Simulation summary

According to transition-state theory on r2SCAN+rVV10, Hf(NO3)4 adsorbed on a full inhibitor layer of bis(dimethylamino)dimethylsilane (bound by SiMe2(NMe2)2 + H* → SiC4H12N* + C2H7N; 1.7 per nm²) on OH-terminated amorphous HfO₂ (6.7 OH nm⁻²) (1.19 nm² periodic slab model) (remark: not checked against measurements; one patch of a glass that a learned potential made; with estimated vibrations) has an Arrhenius parameter Ea of molecular desorption at 250 °C of 0.52 eV, a log10(A_des / s⁻¹) for molecular desorption at 250 °C of 17.7, a log10 of the rate constant for non-dissociative desorption in s⁻¹ at 150 °C of 11.4 and a log10 of the rate constant for non-dissociative desorption in s⁻¹ at 250 °C of 12.6.